DFT-PBE gives SnSiO4 (Cmmm) (at 4 GPa) a longest center-to-vertex distance in the Sn coordination polyhedron of 2.085 Å and a relative volume change of -1.736 %.
PET-OMAD-S (machine-learned potential) gives In4SbAs3 (#215) a formation energy from the elements of -0.15 eV atom⁻¹.